Within PBEsol, ordered Mg0.25Cd0.75S0.75Se0.25 (P3m1) (-2.4% equibiaxial strain in (0001)) is found to have a mean atomic volume of 24.4 Å^3/atom.
Within HSE06, α-cristobalite-like carbon dioxide is found to have a calculated bandgap energy of 8.96 eV.
the lanthanum gold sulfide LaAuS2 (P2_1/m) was studied in PBEsol (remark: without LO-TO splitting), where its top zone-centre optical mode equals 391 cm⁻¹.
Cl2Fr2I3Na3 (Cm) was studied in r2SCAN, where its electron effective mass equals 0.34 m_e.